bare TiN(100), surface Ti atom (bonded to 5 N, and to O of the adsorbate; 0.1 Å below the adsorbate-free surface's top heavy atom) beside intact adsorbed SiMe3(OEt), coverage 0.86 per nm²; PBEsol ΔSCF on r2SCAN+rVV10 geometries (remark: its lab check passed, but had no case like this; its calibration, in a metal, may not carry over); binding energy of the Ti 2p3/2 photoemission line (zero at the Fermi level, calibrated using one measured line) 454.92 eV
pristine (001) facet of C54-type TiSi2, surface Ti atom (bonded to 8 Si, and to C of the adsorbate; level with the adsorbate-free surface's top heavy atom) beside intact adsorbed W(CO)6, areal coverage of 0.64 per square nanometer; PBEsol ΔSCF on r2SCAN+rVV10 geometries (remark: its lab check passed, but had no case like this; the thin slab distorts; the surface is metastable, as it has a lower form; its calibration, in a metal, may not carry over; at best metastable, as a reacted form is lower); binding energy of the Ti 2p3/2 photoemission line (zero at the Fermi level, calibrated using one measured line) 453.84 eV
amorphous HfO2 between TiN(001) electrodes with 5.2 more O per nm², Ti atom (bonded to 1 O at 2.00 Å and 5 N at 2.07 to 2.21 Å; 2.5 Å from the defect's centre; in the electrode's outer plane) at interstitial H (2.4 Å into the amorphous HfO2 from the electrode's outer plane) in a stack; PBEsol ΔSCF on r2SCAN geometries (remark: atoms' shifts narrowly missed their lab check; one small model of the interface; the stack has a lower, rebuilt form); titanium 2p3/2 photoelectron binding energy E_b below the Fermi level, calibrated to one experimental reference line 456.23 eV; Ti 2p CLS vs. the average BE in the defect-free electrode interior 0.73 eV; initial-state component of the Ti 2p binding-energy shift, referenced to the average peak position inside the electrode in the defect-free structure 0.76 eV; screening contribution to the Ti 2p binding-energy shift, referenced to the average inside the electrode of the defect-free stack -0.03 eV